DFT results

We ran r²SCAN+rVV10 on a gain peak (mostly the O-H stretch of hydrogen-bonded OH bonded to two Al; the higher in wavenumber of 2 such) in the infrared difference spectrum (after less before, reacting groups only, field normal to the surface, 20 cm-1 line width) of the step O-H* + (O)2MoF4* → (O)3MoF3* + HF (earlier: MoF6 binds at O-H and loses F as HF, then the grafted group loses F as HF to another O-H) on hydroxylated alpha-Al2O3 (0001) carrying 15.3 × 10¹⁴ bridging OH/cm² (cell area 1.4 nm²) (remark: not checked against measurements; the product may have lower forms) and found that its IR band strength gained per cell, quoted for a single line with the same peak height is 1.1 km/mol.
When a gain peak (mostly the bend of OH bonded to Si) in the infrared difference spectrum (after less before, reacting groups only, field normal to the surface, 20 cm-1 line width) of the step O-Ru(EtCp)* + N2H4 → O-Ru(NHNH2)* + EtCpH (earlier: Ru(EtCp)(dmpd) binds at O-H and loses dmpd as Hdmpd; dmpd = 2,4-dimethylpentadienyl) on (101)-oriented alpha-cristobalite SiO2 with 4.9 Q3 Si-OH surface sites per nm² (cell area 1.6 nm²) is calculated with r²SCAN+rVV10 (remark: not checked against measurements; the product may have lower forms), the IR band strength gained per cell, quoted for a single line with the same peak height is 15 km/mol.
When a gain peak (mostly the Ge-H stretch of GeH3 bonded to Si; the higher in wavenumber of 2 such) in the infrared difference spectrum (after less before, reacting groups only, field normal to the surface, 20 cm-1 line width) of the step Ge2H6(g) → GeH3* + GeH3* (at two top atoms that face each other across a trough (bare Si and bare Si)) on H-terminated Si(110) (apart from the reaction site) (cell area 1.3 nm²) is calculated with r²SCAN+rVV10 (remark: not checked against measurements; the product may have lower forms), the IR band strength gained per cell, quoted for a single line with the same peak height is 16 km/mol.
We ran r²SCAN+rVV10 on a gain peak (mostly the umbrella of CH3 bonded to Mo and Si) in the infrared difference spectrum (after less before, reacting groups only, field normal to the surface, 20 cm-1 line width) of the step SiMe3(NMe2) → SiMe3* + NMe2* on uncovered (110) face of molybdenum (cell area 1.1 nm²) (remark: not checked against measurements; the product may have lower forms) and found that its IR band strength gained per cell, quoted for a single line with the same peak height is 1.7 km/mol.
We ran r²SCAN+rVV10 on a gain peak (mostly the umbrella of CH3 bonded to Si) in the infrared difference spectrum (after less before, reacting groups only, field normal to the surface, 20 cm-1 line width) of the step SiMe3(NMe2) → SiMe3* + NMe2* on W(110)-(2×1)-O with O in threefold hollows at half-monolayer coverage (cell area 1.1 nm²) (remark: not checked against measurements; the product may have lower forms) and found that its IR band strength gained per cell, quoted for a single line with the same peak height is 13 km/mol.